DFT-r2SCAN predicts that tetragonal RuLaGe3 in I4mm has a density of electronic states g(E) within roughly 0.4 eV on either side of the Fermi level of 0.377 states/eV per atom. OFR2 gives Ce substituting for Ba in BaMoO3 in R-3m (1 in 7) a density of electronic states g(E) within roughly 0.4 eV on either side of the Fermi level of 0.748 states/eV per atom. DFT-HSE06 predicts that a neutral Al vacancy (next to 6 Al, 4 Co, 2 Ni and 2 Ru) in orthorhombic Al6NiCo3Ru2 in Pmmm (24-atom cell) has a density of electronic states g(E) within roughly 0.4 eV on either side of the Fermi level of 0.277 states/eV per atom. mBEEF gives a Zr substitutional on Nb in cubic perovskite NbBaO3 in Pm-3m (1 in 8) a density of electronic states g(E) within roughly 0.4 eV on either side of the Fermi level of 0.274 states/eV per atom.